YLuAl2O6 (P-3m1) / DFT (PBE) / hole eff. mass (directional harmonic avg.) 1.191 m_e
Sb2O2Te (R3m) / DFT (PBEsol) (remark: doubtful: the gap is so narrow that the bands may be inverted) / hole eff. mass (directional harmonic avg.) 0.184 m_e
MgZn4Se5 (R3m), on the lattice of CdZn4Se5 / LAK / hole eff. mass (directional harmonic avg.) 0.401 m_e
Mg2Cd3S4Se (R3m) / DFT (PBE) / hole eff. mass (directional harmonic avg.) 0.457 m_e
GeSiS4 (P-4m2) / PBE+D3(BJ) (remark: doubtful) / hole eff. mass (directional harmonic avg.) 0.998 m_e
Ruddlesden-Popper Sr2SnO4 (I4/mmm), +2% biaxial strain in the (001) plane / GLLB-SC / hole eff. mass (directional harmonic avg.) 1.947 m_e
Zn3MgO4 (P3m1), uniaxially strained by +1.6% along [1-100], zero transverse strain / DFT (LDA) / hole eff. mass (directional harmonic avg.) 0.639 m_e / strain energy per atom 1.796 meV atom⁻¹ / σ (uniaxial, tension positive) 3.476 GPa
Al4PSb3 (Pmm2), +2% biaxial strain in the (001) plane, other dimensions held / DFT (r2SCAN) (remark: doubtful) / hole eff. mass (directional harmonic avg.) 0.354 m_e
VTaO5 (P2_1/m), +1.2% [100]/[010] shear strain / PBE+D3(BJ) (remark: doubtful: the cell may not be fully relaxed) / hole eff. mass (directional harmonic avg.) 2.632 m_e / strain energy per atom 0.350 meV atom⁻¹ / shearing stress 0.767 GPa
Zn5Se2Te3 (R3m), +2% biaxial strain in the (10-10) plane / DFT (PBE) / hole eff. mass (directional harmonic avg.) 0.165 m_e / strain energy per atom 5.634 meV atom⁻¹ / average in-plane normal stress (+ tensile, − compressive) 1.705 GPa
GeCSi2O8 (P3), at a pressure of 10 GPa / DFT (PBE) / hole eff. mass (directional harmonic avg.) 1.817 m_e
LiTlCl3 (Fm-3m) / DFT (r2SCAN) / hole eff. mass (directional harmonic avg.) 0.594 m_e
SnTiSr2O6 (Fm-3m), [110] axis strained uniaxially by +3% / DFT (PBEsol) / hole eff. mass (directional harmonic avg.) 1.127 m_e / strain energy per atom 8.131 meV atom⁻¹ / σ (uniaxial, tension positive) 7.071 GPa
HfZn2SiO6 (R3) / optB86b-vdW / hole eff. mass (directional harmonic avg.) 3.056 m_e
TiSiC2 (P3m1) / RPBE (remark: doubtful) / hole eff. mass (directional harmonic avg.) 3.026 m_e
Al4P2AsSb (Cm) / DFT (LDA) / hole eff. mass (directional harmonic avg.) 0.273 m_e
γ-GaSe (R3m), -1.2% biaxial strain in the (0001) plane / DFT (r2SCAN) / hole eff. mass (directional harmonic avg.) 0.339 m_e [experiment: GaSe (phase not stated): hole mass = 0.5 m_e (density-of-states, approximate value, p-type, Hall constant)]
MgCd2Zn3O6 (C222), +0.5% biaxial strain in the (010) plane / DFT (PBE) / hole eff. mass (directional harmonic avg.) 0.372 m_e / strain energy per atom 0.152 meV atom⁻¹ / average in-plane normal stress (+ tensile, − compressive) 0.389 GPa
InAl2Sb3 (P1), +3% uniaxial strain along [001] / DFT (r2SCAN) / hole eff. mass (directional harmonic avg.) 0.141 m_e / strain energy per atom 6.810 meV atom⁻¹ / σ (uniaxial, tension positive) 2.293 GPa
tetragonal strontium stannate (I4/mcm), -1.5% equibiaxial strain in (100) / DFT (PBEsol) (remark: doubtful) / hole eff. mass (directional harmonic avg.) 1.875 m_e
Au2In2O3S3 (C2) / DFT (PBEsol) / hole eff. mass (directional harmonic avg.) 0.783 m_e
TiPbBa2O6 (Pmm2) / revTPSS (remark: doubtful) / hole eff. mass (directional harmonic avg.) 2.142 m_e
AlScYN3 (Imm2) / SCAN / hole eff. mass (directional harmonic avg.) 0.431 m_e
AlGa2N3 (Imm2), [010] axis strained uniaxially by +2% / DFT (PBEsol) / hole eff. mass (directional harmonic avg.) 0.546 m_e / strain energy per atom 3.807 meV atom⁻¹ / σ (uniaxial, tension positive) 5.467 GPa